Computed values

α-cristobalite SiO2(101) surface with 4.9 single silanol groups per nm², Hf atom (in C3H11HfO6Ti; bonded to 4 O, and to 2 O of the surface) of the adsorbed product of the step Hf-O-H* + Ti(OMe)4 → Hf-O-Ti(OMe)3* + MeOH (earlier: HfCl4 binds at O-H and loses Cl as HCl, then H2O replaces the grafted group's Cl with OH, releasing HCl (three times)), coverage 0.61 per nm² by PBEsol ΔSCF on r2SCAN+rVV10 geometries (remark: its lab check passed, but had no case like this; its calibration, in a metal, may not carry over; the product may have lower forms; less sure for a transition metal in a compound) → hafnium 4f7/2 ionisation energy referred to the adsorbate-free surface's vacuum level after calibration against a single measured line 22.08 eV
Ge diffusion along the Σ5 (310)[001] symmetric tilt grain boundary in fcc Cu by PBEsol (remark: the same calculation in r2SCAN missed its lab check) → solute segregation energy from the preferred site in bulk copper (negative for binding) -0.38 eV